- tetragonal Ta5Ru (P4/mmm, no. 123): r²SCAN number of 5d electrons per tantalum atom in filled states 4.0, centre of gravity of the occupied Ta 5d states with respect to the Fermi energy -2.10 eV, number of 4d electrons per ruthenium atom in filled states 7.3, centre of gravity of the occupied Ru 4d states with respect to the Fermi energy -3.17 eV
- monoclinic Rb2GeOTeSe (C2/m, no. 12): r²SCAN+rVV10 number of 4p electrons per rubidium atom in filled states 6.0, centroid of the occupied Rb 4p PDOS (E_VBM = 0) -10.67 eV, number of 4s electrons per germanium atom in filled states 1.0, centroid of the occupied Ge 4s PDOS (E_VBM = 0) -8.41 eV, number of 4p electrons per germanium atom in filled states 1.6, centroid of the occupied Ge 4p PDOS (E_VBM = 0) -4.24 eV
- tetragonal Sc2Ni9Sn (P4/mmm, no. 123): r²SCAN number of 5p electrons per tin atom in filled states 3.0, centre of gravity of the occupied Sn 5p states with respect to the Fermi energy -4.60 eV
- monoclinic VS3 (P21/m, no. 11): r²SCAN+rVV10 number of 3d electrons per vanadium atom in filled states 3.7, centroid of the occupied V 3d PDOS (E_VBM = 0) -2.39 eV, number of 3p electrons per sulfur atom in filled states 4.3, centroid of the occupied S 3p PDOS (E_VBM = 0) -4.01 eV
- Sc3CuGe3 (C2/m): r²SCAN number of 3d electrons per scandium atom in filled states 1.9, centre of gravity of the occupied Sc 3d states with respect to the Fermi energy -1.97 eV, number of 3d electrons per copper atom in filled states 9.7, centre of gravity of the occupied Cu 3d states with respect to the Fermi energy -3.92 eV, number of 4s electrons per germanium atom in filled states 1.4, centre of gravity of the occupied Ge 4s states with respect to the Fermi energy -9.16 eV
- tetragonal AgCuCdSnSe4 (I-4, no. 82): r²SCAN+rVV10 number of 5s electrons per tin atom in filled states 1.3, centre of gravity of the occupied Sn 5s states with respect to the Fermi energy -8.48 eV, number of 5p electrons per tin atom in filled states 2.0, number of 4p electrons per selenium atom in filled states 4.8, centre of gravity of the occupied Se 4p states with respect to the Fermi energy -3.26 eV
- triclinic BaGeO3 (P-1, no. 2): r²SCAN number of 5p electrons per barium atom in filled states 5.9, centroid of the occupied Ba 5p PDOS (E_VBM = 0) -9.94 eV, number of 4s electrons per germanium atom in filled states 0.5, centroid of the occupied Ge 4s PDOS (E_VBM = 0) -6.54 eV, number of 4p electrons per germanium atom in filled states 1.0, centroid of the occupied Ge 4p PDOS (E_VBM = 0) -3.44 eV
- trigonal TlGeRuO6 (P312, no. 149): r²SCAN number of 6s electrons per thallium atom in filled states 0.8, centroid of the occupied Tl 6s PDOS (E_VBM = 0) -5.90 eV, number of 6p electrons per thallium atom in filled states 0.7, centroid of the occupied Tl 6p PDOS (E_VBM = 0) -4.05 eV, number of 4s electrons per germanium atom in filled states 0.6, centroid of the occupied Ge 4s PDOS (E_VBM = 0) -7.64 eV
- orthorhombic CaMg2VF8 (Cmmm, no. 65): r²SCAN+U number of 3d electrons per vanadium atom in filled states 3.4, centroid of the occupied V 3d PDOS (E_VBM = 0) -0.76 eV, number of 2p electrons per fluorine atom in filled states 5.8, centroid of the occupied F 2p PDOS (E_VBM = 0) -6.23 eV
- tetragonal YBi2O4Te (P4/mmm, no. 123): r²SCAN number of 4d electrons per yttrium atom in filled states 1.1, centre of gravity of the occupied Y 4d states with respect to the Fermi energy -3.93 eV, number of 6s electrons per bismuth atom in filled states 1.7, centre of gravity of the occupied Bi 6s states with respect to the Fermi energy -9.21 eV, number of 6p electrons per bismuth atom in filled states 1.5, centre of gravity of the occupied Bi 6p states with respect to the Fermi energy -4.26 eV
- monoclinic Tl2CeCu2Se4 (C2/m, no. 12): r²SCAN+rVV10 number of 6s electrons per thallium atom in filled states 1.9, centroid of the occupied Tl 6s PDOS (E_VBM = 0) -5.00 eV, number of 6p electrons per thallium atom in filled states 1.0, number of 5d electrons per cerium atom in filled states 2.2, number of 4f electrons per cerium atom in filled states 1.1, centroid of the occupied Ce 4f PDOS (E_VBM = 0) -1.08 eV
- monoclinic Sr2AuGaP (P21/m, no. 11): r²SCAN+rVV10 number of 5d electrons per gold atom in filled states 9.7, centre of gravity of the occupied Au 5d states with respect to the Fermi energy -5.15 eV, number of 4s electrons per gallium atom in filled states 1.4, centre of gravity of the occupied Ga 4s states with respect to the Fermi energy -6.72 eV, number of 4p electrons per gallium atom in filled states 2.6, number of 3p electrons per phosphorus atom in filled states 4.6
- Ti2GeSi (Amm2): r²SCAN number of 3p electrons per silicon atom in filled states 3.0, centre of gravity of the occupied Si 3p states with respect to the Fermi energy -3.96 eV
- orthorhombic LaFeGe3 (Cmmm, no. 65): r²SCAN number of 5d electrons per lanthanum atom in filled states 2.2, centre of gravity of the occupied La 5d states with respect to the Fermi energy -2.61 eV, number of 4f electrons per lanthanum atom in filled states 0.2, centre of gravity of the occupied La 4f states with respect to the Fermi energy -1.73 eV, number of 3d electrons per iron atom in filled states 6.8, centre of gravity of the occupied Fe 3d states with respect to the Fermi energy -2.28 eV
- orthorhombic La6Ga2Bi (Immm, no. 71): r²SCAN number of 4p electrons per gallium atom in filled states 2.2, centre of gravity of the occupied Ga 4p states with respect to the Fermi energy -1.23 eV, number of 6s electrons per bismuth atom in filled states 1.6, centre of gravity of the occupied Bi 6s states with respect to the Fermi energy -10.90 eV, number of 6p electrons per bismuth atom in filled states 3.6, centre of gravity of the occupied Bi 6p states with respect to the Fermi energy -2.57 eV
- orthorhombic W2RuIr5 (Amm2, no. 38): r²SCAN number of 5d electrons per tungsten atom in filled states 4.8, centre of gravity of the occupied W 5d states with respect to the Fermi energy -3.89 eV, number of 4d electrons per ruthenium atom in filled states 7.2, centre of gravity of the occupied Ru 4d states with respect to the Fermi energy -3.30 eV, number of 5d electrons per iridium atom in filled states 7.8, centre of gravity of the occupied Ir 5d states with respect to the Fermi energy -4.13 eV
- orthorhombic BaCu2AlSe4 (I222, no. 23): r²SCAN+rVV10 number of 5p electrons per barium atom in filled states 6.0, centre of gravity of the occupied Ba 5p states with respect to the Fermi energy -12.10 eV, number of 3d electrons per copper atom in filled states 9.7, centre of gravity of the occupied Cu 3d states with respect to the Fermi energy -1.93 eV, number of 3p electrons per aluminum atom in filled states 1.7, number of 4p electrons per selenium atom in filled states 4.9
- tetragonal MnFeSi4 (P4/mmm, no. 123): r²SCAN number of 3d electrons per manganese atom in filled states 6.3, centre of gravity of the occupied Mn 3d states with respect to the Fermi energy -2.37 eV, number of 3d electrons per iron atom in filled states 7.2, centre of gravity of the occupied Fe 3d states with respect to the Fermi energy -2.56 eV, number of 3p electrons per silicon atom in filled states 2.8, centre of gravity of the occupied Si 3p states with respect to the Fermi energy -5.08 eV
- orthorhombic La3Pd4Ge2Si2 (Immm, no. 71): r²SCAN number of 4s electrons per germanium atom in filled states 1.4, centre of gravity of the occupied Ge 4s states with respect to the Fermi energy -8.94 eV, number of 4p electrons per germanium atom in filled states 2.9, centre of gravity of the occupied Ge 4p states with respect to the Fermi energy -3.03 eV, number of 3p electrons per silicon atom in filled states 3.0, centre of gravity of the occupied Si 3p states with respect to the Fermi energy -2.44 eV
- tetragonal Sr2CuGa3Al4 (P-4m2, no. 115): r²SCAN number of 3d electrons per copper atom in filled states 9.7, centre of gravity of the occupied Cu 3d states with respect to the Fermi energy -3.18 eV, number of 4s electrons per gallium atom in filled states 1.1, centre of gravity of the occupied Ga 4s states with respect to the Fermi energy -6.81 eV, number of 4p electrons per gallium atom in filled states 2.6, centre of gravity of the occupied Ga 4p states with respect to the Fermi energy -2.91 eV
- rhombohedral Ti2AlC (R-3m, no. 166): r²SCAN number of 3d electrons per titanium atom in filled states 2.8, centre of gravity of the occupied Ti 3d states with respect to the Fermi energy -2.36 eV, number of 3p electrons per aluminum atom in filled states 2.4, centre of gravity of the occupied Al 3p states with respect to the Fermi energy -2.68 eV, number of 2p electrons per carbon atom in filled states 3.3, centre of gravity of the occupied C 2p states with respect to the Fermi energy -3.55 eV
- orthorhombic Sc3MgAl (Cmcm, no. 63): r²SCAN number of 3d electrons per scandium atom in filled states 1.9, centre of gravity of the occupied Sc 3d states with respect to the Fermi energy -1.15 eV, number of 3p electrons per aluminum atom in filled states 3.0, centre of gravity of the occupied Al 3p states with respect to the Fermi energy -2.01 eV
- rhombohedral Sc2(SO4)3 (R-3c, no. 167): r²SCAN number of 3d electrons per scandium atom in filled states 1.1, centroid of the occupied Sc 3d PDOS (E_VBM = 0) -4.03 eV, number of 3p electrons per sulfur atom in filled states 1.2, centroid of the occupied S 3p PDOS (E_VBM = 0) -6.28 eV, number of 2p electrons per oxygen atom in filled states 4.9, centroid of the occupied O 2p PDOS (E_VBM = 0) -2.92 eV
- C8H19AlCl2N2 (P21): r²SCAN+rVV10 number of 2p electrons per nitrogen atom in filled states 3.6, centroid of the occupied N 2p PDOS (E_VBM = 0) -4.62 eV, number of 1s electrons per hydrogen atom in filled states 0.6, centroid of the occupied H 1s PDOS (E_VBM = 0) -5.39 eV, number of 3p electrons per aluminum atom in filled states 0.9, centroid of the occupied Al 3p PDOS (E_VBM = 0) -4.02 eV
- monoclinic LaHgO2Br (P21/m, no. 11): r²SCAN number of 5d electrons per lanthanum atom in filled states 1.1, centroid of the occupied La 5d PDOS (E_VBM = 0) -2.28 eV, number of 4f electrons per lanthanum atom in filled states 0.2, centroid of the occupied La 4f PDOS (E_VBM = 0) -1.35 eV, number of 5d electrons per mercury atom in filled states 9.7, centroid of the occupied Hg 5d PDOS (E_VBM = 0) -5.75 eV
- monoclinic La6Bi2As3Te (C2/m, no. 12): r²SCAN+rVV10 number of 5d electrons per lanthanum atom in filled states 2.0, number of 4f electrons per lanthanum atom in filled states 0.2, centre of gravity of the occupied La 4f states with respect to the Fermi energy -1.86 eV, number of 6s electrons per bismuth atom in filled states 1.6, centre of gravity of the occupied Bi 6s states with respect to the Fermi energy -10.47 eV, number of 6p electrons per bismuth atom in filled states 3.7
- trigonal CsSb(PO4)2 (P-3, no. 147): r²SCAN number of 3p electrons per phosphorus atom in filled states 1.1, centroid of the occupied P 3p PDOS (E_VBM = 0) -5.08 eV, number of 2p electrons per oxygen atom in filled states 5.1, centroid of the occupied O 2p PDOS (E_VBM = 0) -2.78 eV
- cubic CaNi4Zn (F-43m, no. 216): r²SCAN number of 3d electrons per nickel atom in filled states 9.0, centre of gravity of the occupied Ni 3d states with respect to the Fermi energy -1.76 eV, number of 3d electrons per zinc atom in filled states 10, centre of gravity of the occupied Zn 3d states with respect to the Fermi energy -7.20 eV
- orthorhombic Nb6VAl (Cmmm, no. 65): r²SCAN number of 4d electrons per niobium atom in filled states 4.3, centre of gravity of the occupied Nb 4d states with respect to the Fermi energy -1.82 eV, number of 3d electrons per vanadium atom in filled states 3.8, centre of gravity of the occupied V 3d states with respect to the Fermi energy -1.34 eV, number of 3p electrons per aluminum atom in filled states 2.3, centre of gravity of the occupied Al 3p states with respect to the Fermi energy -2.53 eV
- orthorhombic ordered LaIn0.75Ga0.25 (Pmm2, no. 25): r²SCAN number of 5d electrons per lanthanum atom in filled states 2.0, centre of gravity of the occupied La 5d states with respect to the Fermi energy -1.33 eV, number of 4f electrons per lanthanum atom in filled states 0.1, centre of gravity of the occupied La 4f states with respect to the Fermi energy -0.84 eV, number of 5s electrons per indium atom in filled states 1.1, centre of gravity of the occupied In 5s states with respect to the Fermi energy -5.26 eV
- monoclinic Ba3Sr7Ca2 (P2/m, no. 10): r²SCAN number of 5p electrons per barium atom in filled states 6.0, centre of gravity of the occupied Ba 5p states with respect to the Fermi energy -14.60 eV
- monoclinic Cs2Cu2PdBr6 (C2/m, no. 12): r²SCAN+rVV10 number of 5p electrons per cesium atom in filled states 6.0, centroid of the occupied Cs 5p PDOS (E_VBM = 0) -7.88 eV, number of 3d electrons per copper atom in filled states 9.8, centroid of the occupied Cu 3d PDOS (E_VBM = 0) -1.01 eV, number of 4d electrons per palladium atom in filled states 9.0, centroid of the occupied Pd 4d PDOS (E_VBM = 0) -2.46 eV